First-principles data

amorphous InGaZnO<sub>4</sub> surface with 6.9 OH nm⁻², etch step *In + *OH + HF(g) + HF(g) → *In-F + HF(g) + H2O(g) (HF turning OH into H2O, with a second HF as the proton's relay, with its F going to In), 1.16 nm² cell by ωB97M-V//r2SCAN+rVV10 (remark: not checked against measurements; a higher saddle may lie on the way; one patch of a glass that a learned potential made; the saddle covers only a later part of the step; the saddle covers only part of the step; the surface is metastable, as it has a lower form) → reverse activation barrier relative to the adsorbed products 0.12 eV
normal Si–Si bond in the vicinity of the Si<sub>0.75</sub>Ge<sub>0.25</sub>(001)/SiO<sub>2</sub> interface (Si<sub>0.75</sub>Ge<sub>0.25</sub> at the in-plane lattice constant of Si), 1.6 Å into the Si0.75Ge0.25 from interface 1, total charge 0, reaction: Si-Si + H2 → Si-H + H-Si by DFT-HSE06 (remark: one path at one site in one model; not checked against measurements) → activation energy for the reverse reaction, E<sub>a</sub>,r 1.67 eV
α-cristobalite SiO2(101) with 4.9 single silanols per nm², etch step (*O)3Zr(OH) + HF(g) + H2O(g) → (*O)3ZrF + H2O(g) + H2O(g) (HF replacing OH, with H2O as the proton's relay; Zr in place of the reacting Si atom), 1.63 nm² cell by HSE06-D3(BJ)//r2SCAN+rVV10 (remark: r2SCAN+rVV10 missed its lab check on barriers; a barrierless path may exist; a higher saddle may lie on the way; the saddle covers only a later part of the step; the saddle covers only part of the step; the saddle may be that of another motion) → E<sub>a</sub>,rev (from adsorbed products) 0.04 eV
otherwise H-covered Ge(110), reaction SiH3* + H* → SiH2* + H2(g) (elimination from an adsorbed fragment; the group's H leaves with the other site's H) at two bonded surface atoms (Ge-SiH3 and Ge-H), 1.36 nm² cell by RPBE//r2SCAN+rVV10 (remark: not checked against measurements; other bonds change too) → E<sub>a</sub>,rev (from adsorbed products) 0.84 eV